Computed values

## KNaGe7 in P3m1, (11-20) surface, 9.4 Å film
LDA results
VBM depth below vacuum: 3.09 eV

## HfZrO4 in Pmmn, (100) surface, 7.1 Å film
BLYP results
VBM depth below vacuum: 5.34 eV

## Al2Sc4YN7 in Cm
r²SCAN results
a: 10.66 angstrom
cell length b: 3.197 angstrom
unit-cell edge length c: 9.335 angstrom

## SnNiO2Cl2 in Pmm2
rev-vdW-DF2 results
total magnetic moment per atom: 0.33 μB per atom

## Rh2Y in Fd-3m, v_Rh^{0}, cell size N_atoms = 24
GGA-PBEsol results
density of states within about 0.4 eV of the Fermi energy: 0.739 states/eV per atom

## 2H-LaBr2 in P63/mmc, sheet, 4 layers
PBE+D3(BJ) results
cleavage energy: 0.26 J m⁻²

## SnSi2 in Cm, P_Si (site 6 of 8), x_P = 12.5%
GGA-PBE results
density of states within about 0.4 eV of the Fermi energy: 0.167 states/eV per atom

## HfSeTe in P3m1, ultrathin sheet, number of layers: 2
vdW-DF-C09 results
density of states within about 0.2 eV of the Fermi energy: 0.203 states/eV per atom